## ordered Mg0.25Cd0.75Te in #221
PET-OMat-S (machine-learned potential) results
enthalpy of mixing ΔH_mix from the Fm-3m end members CdTe and MgTe: 8.824 meV per atom